Simulation summary

According to MACE-MPA-0 (machine-learned potential), NbTa3Se8 in No. 160 (remark: doubtful: it includes the strain energy of another functional's geometry) has an energy of mixing from TaSe2 and NbSe2 in the R3m structure of -4.039 meV/atom. At the TM level, Nb3TaSe8 in No. 160 (remark: doubtful: it includes the strain energy of another functional's geometry) shows an energy of mixing from TaSe2 and NbSe2 in the R3m structure of -0.553 meV/atom.